## alpha-cristobalite SiO₂ (101) surface carrying 4.9 × 10¹⁴ NH₂/cm², band of the antisymmetric N-H stretch of hydrogen-bonded NH2 bonded to Si (one mode per cell) at the reacting site after the step N-H* + Hf(NEtMe)4 → N-Hf(NEtMe)3* + HNEtMe, 1.6 nm² cell
rev-vdW-DF2 results
remark: not checked against measurements; one of several forms of this termination; the product may have lower forms
out-of-plane IR intensity per cell: 45 km/mol

## 2×1-reconstructed (100) face of silicon with one hydrogen atom chemisorbed on every dimer atom, band of the Si-Cl stretch of Cl bonded to Si (mixed with the motion of the slab's own bonds; one mode per cell) at the reacting site after the step Si-H* + HfCl4 → Si-Cl* + HfHCl3, 1.2 nm² cell
PBEsol results
remark: not checked against measurements; the product may have lower forms
out-of-plane IR intensity per cell: 24 km/mol